Simulation summary

PET-OMAD-S (machine-learned potential) run on ordered Hf₀.₅Ti₀.₅Ge (R-3m) finished: formation energy from the elements = -0.60 eV/atom
DFT-LDA run on Cu3PbO4 (Cm) (remark: doubtful: it includes the strain energy of another functional's geometry) finished: formation energy from the elements = -0.77 eV/atom
optB86b-vdW run on Co₂ZrSnH₆ (Amm2), ferromagnetic order (remark: doubtful: it includes the strain energy of another functional's geometry) finished: formation energy from the elements = -0.08 eV/atom
MACE-MPA-0 (machine-learned potential) run on In₂GaSb₃ (P-3m1) finished: formation energy from the elements = 0.02 eV/atom